DFT results

At the GFN1-xTB (tight binding) level, AlGa4In2N7 (Imm2) shows an incompressibility of 93 GPa.

At the LDA level, F6RbTa (Fm-3m) shows an incompressibility of 23 GPa.

According to PET-OMAD-S (machine-learned potential), Hf2S3Ti (P-62c) has an incompressibility of 151 GPa.

At the PET-OMat-S (machine-learned potential) level, Cu2Ge4TiW (P4mm) shows an incompressibility of 128 GPa.

At the PET-MAD-S 1.6 (machine-learned potential) level, F6MgSn (P312) shows an incompressibility of 54 GPa.

According to HSE06, YRuSi (P4/nmm) has an incompressibility of 110 GPa.

According to PBEsol, AsB3PSb (P3m1) has an incompressibility of 133 GPa.

At the HSE06 level, LaP2Zn2 (I4/mmm) shows an incompressibility of 82 GPa.

At the PET-MAD-S 1.6 (machine-learned potential) level, BrClF4HfK2 (Cm) shows an incompressibility of 21 GPa.

At the PBEsol level, CaCdOSe (P63mc) shows an incompressibility of 63 GPa.

At the rVV10 level, AlFHgS (P3m1) shows an incompressibility of 22 GPa.

According to PBEsol, I6RbSr2Tl (R3) has an incompressibility of 15 GPa.

According to PBEsol, MgCu4P2 (P42/mnm) has an incompressibility of 124 GPa.

At the PBEsol level, Ge3Mn4PbSr2 (Amm2) shows an incompressibility of 72 GPa.

According to PBEsol, Al4RhRu3 (Cmmm) has an incompressibility of 218 GPa.

At the PBEsol level, Li2BaSnO4 (I-42m) shows an incompressibility of 74 GPa.